When Pd5NiGeSi2 (Amm2) is calculated with DFT (PBEsol), the lowest zone-centre optic mode frequency (negative when imaginary) is 58.24 cm-1. When intermetallic Ti2TaIr (P4/mmm, No. 123) is calculated with DFT (PBEsol), the lowest zone-centre optic mode frequency (negative when imaginary) is 116.6 cm-1. When intermetallic ScAuIn (P-62m, No. 189) is calculated with DFT (PBEsol), the lowest zone-centre optic mode frequency (negative when imaginary) is 66.15 cm-1. When intermetallic CoAu5In4 (Cm, No. 8) is calculated with PET-OMat-S (machine-learned potential), the lowest zone-centre optic mode frequency (negative when imaginary) is 18.07 cm-1. We ran MACE-MPA-0 (machine-learned potential) on intermetallic CrRu2 (Pnma, No. 62) and found that its lowest zone-centre optic mode frequency (negative when imaginary) is 85.06 cm-1. When Pt5Al (P-62m) is calculated with DFT (PBEsol), the lowest zone-centre optic mode frequency (negative when imaginary) is 69.95 cm-1. When YHfCoAs2 (P63mc) is calculated with PET-OMat-S+D3(BJ) (machine-learned potential), the lowest zone-centre optic mode frequency (negative when imaginary) is 63.21 cm-1. When titanium tungsten silicide (Ti2WSi2) (P4/mbm, No. 127) is calculated with PET-MAD-S 1.6 (machine-learned potential), the lowest zone-centre optic mode frequency (negative when imaginary) is 98.55 cm-1.